PBEsol run on Ga2Te2S, sheet finished: work function = 5.1 eV
PET-OMAD-S (machine-learned potential) run on ordered In0.5Al0.5N [R3m, rhombohedral], uniaxial strain ∥ [0001]: -0.8% finished: energy relative to the unstrained cell = 0.780 meV/atom, uniaxial stress, positive in tension = -2.384 GPa
LDA+SOC run on 2H-WTe2 [P63/mmc] finished: bulk modulus = 45 GPa
SevenNet-0 (machine-learned potential) run on SnPbTl2F6 [P4/mmm, tetragonal] finished: volume = 22 Å³/atom
PBEsol run on Al2Ti4CP [P-3m1, trigonal] finished: density of states at the Fermi level = 0.575 states/eV per atom
LDA run on ordered Ge0.25Si0.75O2 [Immm, orthorhombic] finished: computed smallest direct gap = 3.901 eV
PET-OMat-S (machine-learned potential) run on Sn2In3Pd3 [R3m, rhombohedral] finished: lowest optical phonon at the zone centre (negative if imaginary) = 37.56 cm⁻¹
PBE+D3(BJ) run on CuInBr4 [C2/m], at 0.5 GPa (remark: doubtful) finished: hole mass (harmonic mean over directions) = 1.874 m_e